First-principles data

SnTiO3 [P21/m] by PET-MAD-S 1.6 (machine-learned potential) -> G_VRH 24.45 GPa, E_Hill 59.41 GPa, Poisson's ratio from the Hill-averaged bulk and shear moduli 0.215, longitudinal sound velocity v_l (polycrystalline) 3.719 km s⁻¹, polycrystalline shear wave velocity 2.241 km s⁻¹, Debye temperature from elastic constants 301.6 K